Within HSE06 with spin–orbit coupling, hole transport in magnesium hexafluorotitanate (MgTiF6) in R-3 (remark: The holes are so heavy that they may hop rather than move in bands, which the calculation assumes) is found to have a thermopower at 900 K for a doping level of 1e+18 cm⁻³ of 925 uV/K, a thermopower at 900 K for a doping level of 1e+19 cm⁻³ of 727 uV/K, a thermopower at 900 K for a doping level of 1e+20 cm⁻³ of 528 uV/K and a thermopower at 900 K for a doping level of 1e+21 cm⁻³ of 330 uV/K. Conduction electrons in Li2Sn(OH)6·2H2O in P21/c was studied in r2SCAN with spin–orbit coupling, where its thermopower at 900 K for a doping level of 1e+18 cm⁻³ equals -554 uV/K, its thermopower at 900 K for a doping level of 1e+19 cm⁻³ equals -357 uV/K and its thermopower at 900 K for a doping level of 1e+20 cm⁻³ equals -173 uV/K.